{"formula": "AuIrV6", "sg": "Pm-3", "xc": "r2SCAN", "lattice constant a [Å]": 4.794, "ρ [g/cc]": 10.47, "nearest-neighbor distance averaged over all atoms [Å]": 2.422}